crystal & symmetry & case & theory & remark & result \\
\hline
LaTi$_{0.75}$Ga$_{0.25}$O$_{3}$ & Pnma, #62 & random substitutional alloy & r2SCAN+U & - & mixing energy per atom (ΔE$_{mix}$) 4.9 meV per atom; solid-solution interaction parameter W 0.131 eV per shared site; net spin magnetic moment per atom 0.00 μB/atom; crystal density 6.41 g/cc; relative volume deviation from Vegard's law 0.2 % \\
MgGa$_{2}$Se$_{2}$S$_{2}$ & R$\bar{3}$m, #166 & point defect N$_\text{S}$, at the chemical potential limit most favorable to the defect & r2SCAN+rVV10 with HSE06 band edges & further charges may be stable & ΔE$_{f}$(q = 0) with the Fermi energy at the VBM 2.74 eV; ΔE$_{f}$(q = -1) with the Fermi energy at the VBM 3.45 eV \\
alpha-dilanthanum trisulfide & - & point defect S$_\text{i}$ & DD-RSH-CAM & - & (2+/0) CTL above the VBM 0.85 eV; (2+/0) CTL below the CBM 1.06 eV; (0/2-) CTL above the VBM 1.89 eV; (0/2-) CTL below the CBM 0.03 eV \\
Sr$_{5}$Ga$_{6}$O$_{14}$ & P2$_{1}$/c, #14 & point defect Ga$_\text{i}$ & DFT-HSE06 & - & (3+/1+) CTL above the VBM 2.76 eV; (3+/1+) CTL below the CBM 2.00 eV \\
BaAuSn3 & I4mm & neutral Sn vacancy, site 4b at 0 0.5 0.25, Sn-rich & DFT-r2SCAN & - & E$_{f}$ 0.75 eV \\
Y$_{5}$Pd$_{2}$In$_{4}$ & Pbam, #55 & (100) facet, Y-terminated, with In beneath & DFT-r2SCAN & - & surface energy γ 1.29 J/m² \\
Ba$_{2}$YGaTe$_{5}$ & Cmc2$_{1}$, #36 & point defect Mg$_\text{Y}$ & r2SCAN+rVV10 with HSE06 band edges & - & (0/1-) CTL above the VBM 0.24 eV; (0/1-) CTL below the CBM 0.84 eV \\
strontium perrhenate & P$\bar{3}$m1, #164 & - & r2SCAN+rVV10 & - & E$_{form}$ -2.17 eV/atom \\